1. (0001) trigonal Ca11 Li2 S14 Si4 surface (No. 164): r2SCAN+rVV10 surface energy σ 0.3 J/m²